Computed values

Compound; Case; Method; Remark; Bader charge of the attacked C [e]; Bader charge of the double bond's other C [e]; Bader charge of the molecule's N [e]; Bader charge of the transferred H [e]
a-C:H with 36 at.% H (modeled as C96H54); reaction C=C + NH3 → C(NH2)-CH of one molecule with one C=C bond, at one 1.35 Å bond picked as typical, with the attacked C bonded to 3 C, and the double bond's other C to 1 H and 2 C at angles of 120° and 124° to the bond, at the transition state; r²SCAN+rVV10; the glass is a bond-switching model; 0.28; -0.25; -1.16; 0.45